Calculated properties

post-perovskite Fe2O3 (Cmcm, orthorhombic) by DFT-r2SCAN -> magnetization M 1.98 Bohr magnetons per atom; vs lab value: Fe2O3 (maghemite (γ)): saturation moment per atom 0.472 μB (0 K)
Y4Co3Zn (Pmm2, orthorhombic), +1% (010) biaxial strain by DFT-r2SCAN (remark: doubtful: it relaxed to a cell whose proportions differ from the given one's by over 8%) -> magnetization M 0.22 Bohr magnetons per atom
Fe2Pd3Ni3 (Pmmm, orthorhombic), -3% (001) biaxial strain by mBEEF -> magnetization M 1.24 Bohr magnetons per atom
MgMnCoPt (P-43m, cubic) by DFT-PBEsol -> magnetization M 1.04 Bohr magnetons per atom